First-principles data

Calculations on the recoil ejection of Al from the surface of pristine (10-10) facet of AlN (velocity given to the Al atom at 50° from the outward normal, random unshadowed azimuth, Al-N bonds to the surface: 3, 0.21 Å beneath the highest atom, 0.93 nm² cell, T = 0 K) with r²SCAN molecular dynamics (remark: not checked against measurements; it probably has to squeeze past another atom; a weaker kick sends it skimming sideways, and might free it in the end; from the kinematics of one elastic head-on hit from behind, so not a sputtering threshold) yield a lowest helium ion kinetic energy that can impart the threshold recoil of 49.3 eV, a lowest neon ion kinetic energy that can impart the threshold recoil of 22.6 eV, a lowest argon ion kinetic energy that can impart the threshold recoil of 23.0 eV, a lowest krypton ion kinetic energy that can impart the threshold recoil of 30.1 eV, a lowest xenon ion kinetic energy that can impart the threshold recoil of 39.2 eV and a minimum electron kinetic energy needed to reach the recoil threshold of 224 keV.
Calculations on the recoil ejection of F from the surface of fluorinated m-HfO2(-111) slab with F coverage of 18.3 nm⁻² (1.31 nm² slab at 0 K, outermost F launched along the outward normal, 1 bond to substrate Hf) with r²SCAN molecular dynamics (remark: not checked against measurements; from the kinematics of one elastic head-on hit from behind, so not a sputtering threshold) yield a lowest helium ion kinetic energy that can impart the threshold recoil of 13.2 eV, a lowest neon ion kinetic energy that can impart the threshold recoil of 7.60 eV, a lowest argon ion kinetic energy that can impart the threshold recoil of 8.69 eV, a lowest krypton ion kinetic energy that can impart the threshold recoil of 12.6 eV, a lowest xenon ion kinetic energy that can impart the threshold recoil of 17.2 eV and a minimum electron kinetic energy needed to reach the recoil threshold of 62.0 keV.